{"compound": "La2NbPt3Ge4", "space_group": "P-4m2", "method": "DFT (r2SCAN)", "field gradient Vzz (Nb) [×10²¹ V/m²]": 0.52}
{"compound": "Ca2Hf7O16", "space_group": "R-3", "system": "Al_Hf, 18f site at (0.0, 0.37, 0.89), most favorable growth conditions for the defect", "method": "r²SCAN with HSE06 band edges", "formation energy with Fermi level at valence band top (charge 0) [eV]": 1.79, "formation energy with Fermi level at valence band top (charge -1) [eV]": 3.04}
{"compound": "Pt2AuIn2", "space_group": "P4/mbm", "method": "DFT (r2SCAN)", "field gradient Vzz (Pt) [×10²¹ V/m²]": 8.74, "field gradient's asymmetry (Pt)": 0.66, "field gradient Vzz (Au) [×10²¹ V/m²]": 22.8, "field gradient's asymmetry (Au)": 0.00, "quadrupole coupling size (Au) [MHz]": 301, "highest NQR line (Au) [MHz]": 150}
{"compound": "Rb2Mg5As4", "space_group": "Cmcm", "system": "substitutional vanadium impurity at the Mg site, at (0, 0.36, 0.61), Wyckoff 8f", "method": "DD-RSH-CAM", "transition level above valence band (+1/0) [eV]": 0.68}
{"compound": "NiPdP", "space_group": "P-62m", "method": "DFT (r2SCAN)", "colour CIELAB (a*)": 2, "colour CIELAB (b*)": 1, "colour CIELAB (C*)": 2}
{"compound": "BaRuIrO6", "space_group": "P312", "method": "DFT (r2SCAN)", "rms displacement at 298 K (Ba, c) [Å]": 0.085, "rms displacement at 298 K (Ba, perpendicular to c) [Å]": 0.107, "rms displacement at 298 K (Ru, c) [Å]": 0.085, "rms displacement at 298 K (Ru, perpendicular to c) [Å]": 0.070, "rms displacement at 298 K (Ir, c) [Å]": 0.083, "rms displacement at 298 K (Ir, perpendicular to c) [Å]": 0.069}
{"compound": "Pd14PtCu", "space_group": "Amm2", "method": "DFT (r2SCAN)", "field gradient Vzz (Pt) [×10²¹ V/m²]": -2.55, "field gradient's asymmetry (Pt)": 0.59}
{"compound": "La2Ir2Cu", "space_group": "C2/c", "method": "DFT (r2SCAN)", "quadrupole coupling size (Ir) [MHz]": 754, "highest NQR line (Ir) [MHz]": 417}
{"compound": "Mg2Co5NiB2", "space_group": "P4/mbm", "method": "r²SCAN + SOC", "magnetic anisotropy constant [MJ/m³]": 2.16}
{"compound": "V2O5", "space_group": "C2/m", "system": "F_O, 4i site at (0.15, 0, 0.48)", "method": "DD-RSH-CAM", "remark": "further charges may be stable", "transition level above valence band (+1/0) [eV]": 2.31, "transition level below conduction band (+1/0) [eV]": 2.00}
{"compound": "Li2MgPuO4", "space_group": "I-4m2", "method": "DFT (r2SCAN)", "site moments (Pu) [μB]": 3.52}
{"compound": "Sc2IrPt3Sn4", "space_group": "P-4m2", "system": "iridium-193 Mössbauer spectra", "method": "DFT (r2SCAN)", "quadrupole splitting (Ir) [mm/s]": -1.95, "field gradient Vzz (Ir) [×10²¹ V/m²]": -12.6, "field gradient's asymmetry (Ir)": 0.00}
{"compound": "Sc3NiAu2Zn3", "space_group": "P-62m", "method": "DFT (r2SCAN)", "quadrupole coupling size (Au) [MHz]": 177, "highest NQR line (Au) [MHz]": 88.6}
{"compound": "OsBe3", "space_group": "I4/mmm", "system": "189Os Mössbauer spectrum", "method": "DFT (r2SCAN)", "isomer shift against a source of ¹⁸⁹Ir (Os) [mm/s]": -0.20, "quadrupole coupling (Os) [mm/s]": -38.27, "field gradient Vzz (Os) [×10²¹ V/m²]": -53.7, "field gradient's asymmetry (Os)": 0.00}
{"compound": "BaZr4(PO4)6", "space_group": "R-3", "system": "holes", "method": "HSE06 + SOC", "remark": "The holes are so heavy that they may hop rather than move in bands, which the calculation assumes", "highest power factor over relaxation time (300 K) [×10¹⁰ W/(m K² s)]": 4.9, "highest power factor over relaxation time (600 K) [×10¹⁰ W/(m K² s)]": 6.0, "highest power factor over relaxation time (900 K) [×10¹⁰ W/(m K² s)]": 6.7}
{"compound": "rhombohedral LaAlO3", "space_group": "R-3c", "system": "Hf on Al's site next to Hf on Al's site", "method": "DFT (r2SCAN)", "remark": "the host may rearrange around Hf_Al–Hf_Al(0); the host may rearrange around Hf_Al–Hf_Al(-1)", "transition level above valence band (0/-1) [eV]": 4.49}